DFT results

| Formula | Symmetry | System | observed | Functional | Remark | Result |
|---|---|---|---|---|---|---|
| GaIrHfMg | F-43m | - | - | SCAN | - | average DOS within approximately ±0.2 eV of the Fermi level 0.385 states/eV per atom; average Fermi velocity 4.811 10⁵ m/s |
| MnP-type PdSi | Pnma | -1% biaxial strain in the (001) plane | - | DFT-HSE06 | - | average DOS within approximately ±0.2 eV of the Fermi level 0.211 states/eV per atom; strain energy 2.197 meV per atom; average in-plane stress (tensile positive) -2.346 GPa |
| CuTa3 | Pm-3n | - | - | DFT (LDA) | - | average DOS within approximately ±0.2 eV of the Fermi level 1.264 states/eV per atom; Voigt–Reuss–Hill shear modulus 86.28 GPa; E_VRH 228.2 GPa; elastic tensor component C11 406.6 GPa; elastic tensor component C12 117.5 GPa; elastic tensor component C44 60.26 GPa |
| Pt2NbAl | P4/mmm | - | - | DFT-PBEsol | - | average DOS within approximately ±0.2 eV of the Fermi level 0.653 states/eV per atom; average Fermi velocity 4.146 10⁵ m/s |
| Ag3Te2 | P4mm | - | - | HSEsol+SOC | - | average DOS within approximately ±0.2 eV of the Fermi level 0.295 states/eV per atom |
| Nb5Ru | P4/mmm | +0.8% uniaxial strain along [100] | - | DFT-r2SCAN | - | average DOS within approximately ±0.2 eV of the Fermi level 0.765 states/eV per atom; strain energy 0.512 meV per atom; uniaxial stress (+ tensile, − compressive) 1.391 GPa |
| Al2Co3Ge2 | Immm | - | - | HLE17 | - | average DOS within approximately ±0.2 eV of the Fermi level 0.510 states/eV per atom |
| CuNiTa | P-6m2 | - | - | DFT-PBEsol | - | average DOS within approximately ±0.2 eV of the Fermi level 0.668 states/eV per atom; average Fermi velocity 4.497 10⁵ m/s; Voigt–Reuss–Hill shear modulus 81.19 GPa; E_VRH 216.6 GPa; elastic tensor component C11 353.7 GPa; elastic tensor component C12 184.2 GPa |
| GaGd3O | Pm-3m | -3.6% strain along the [001] axis, no transverse cell relaxation | - | DFT-HSE06 | not the ground state | average DOS within approximately ±0.2 eV of the Fermi level 0.434 states/eV per atom; spin polarization near the Fermi level 30.90 %; maximum atom-resolved spin moment 7.157 μ_B; strain energy 13.51 meV per atom; uniaxial stress (+ tensile, − compressive) -5.623 GPa |
| Ti3Ru5 | P-6m2 | on the lattice of Mo3Ru5 | - | r²SCAN-L | - | average DOS within approximately ±0.2 eV of the Fermi level 1.131 states/eV per atom |
| ordered Ba0.5Sr0.5CuGa | P-3m1 | - | - | LDA+SOC | - | average DOS within approximately ±0.2 eV of the Fermi level 0.940 states/eV per atom |
| CuBa2S3 | Immm | - | - | r²SCAN+SOC | - | average DOS within approximately ±0.2 eV of the Fermi level 0.113 states/eV per atom |
| Ta2Nb2TiN5 | P3m1 | using the TiNb2Mo2N5 cell parameters | - | DFT-PBEsol | - | average DOS within approximately ±0.2 eV of the Fermi level 0.272 states/eV per atom |
| vanadium monosulfide | Pnma | - | - | HISS | - | average DOS within approximately ±0.2 eV of the Fermi level 0.341 states/eV per atom |
| Ni3Sr2P4 | P-4m2 | - | - | DFT-r2SCAN | - | average DOS within approximately ±0.2 eV of the Fermi level 0.497 states/eV per atom |
| SrAg5 | F-43m | at 1.5 GPa | - | DFT-HSE06 | - | average DOS within approximately ±0.2 eV of the Fermi level 0.402 states/eV per atom |
| RhMo2Ti3 | P4/mmm | - | - | DFT-HSE06 | - | average DOS within approximately ±0.2 eV of the Fermi level 0.847 states/eV per atom |
| SnHf2Sb3 | P-4m2 | - | - | N12 | - | average DOS within approximately ±0.2 eV of the Fermi level 0.338 states/eV per atom; Voigt–Reuss–Hill shear modulus 53.46 GPa; E_VRH 136.6 GPa; elastic tensor component C11 150.5 GPa; elastic tensor component C12 102.4 GPa; elastic tensor component C13 49.50 GPa |
| GaNb2Sb3 | P-4m2 | - | - | AM05 | - | average DOS within approximately ±0.2 eV of the Fermi level 0.306 states/eV per atom |
| PdCoTi4 | P4/mmm | - | - | DFT-HSE06 | - | average DOS within approximately ±0.2 eV of the Fermi level 0.519 states/eV per atom; spin polarization near the Fermi level 5.41 %; maximum atom-resolved spin moment 1.651 μ_B |
| MgCuPd2 | P4/mmm | on the lattice of MgPtPd2 | - | MS1 | - | average DOS within approximately ±0.2 eV of the Fermi level 0.404 states/eV per atom; average Fermi velocity 6.565 10⁵ m/s |
| AgPdHfSi2 | I-4m2 | - | - | r²SCAN-L | - | average DOS within approximately ±0.2 eV of the Fermi level 0.302 states/eV per atom |
| AgPd5Te | P4/mmm | - | - | HISS | - | average DOS within approximately ±0.2 eV of the Fermi level 0.311 states/eV per atom |
| CaF2-type cobalt disilicide | - | - | plasma energy 5.8 eV (optical) | DFT-PBEsol | - | average DOS within approximately ±0.2 eV of the Fermi level 0.343 states/eV per atom; average Fermi velocity 7.513 10⁵ m/s; intraband plasma frequency ωp (isotropic average) 6.467 eV; ⟨ρλ⟩ (orientational average) 9.219 10⁻¹⁶ Ω m² |